{"compound": "Al₃CuPt(112̄0) surface", "space_group": "P3m1, #156", "system": "6.3 Å thick film", "method": "r2SCAN", "mean distance to the closest neighbouring atom [angstrom]": 2.483, "slab thickness between the outermost nuclei [angstrom]": 4.364, "shortest interatomic distance [angstrom]": 2.448}
{"compound": "Cu₃Si₂", "space_group": "R3̄m, #166", "method": "HSE06", "remark": "doubtful: it includes the strain energy of another functional's geometry", "E_f [eV/atom]": 0.12}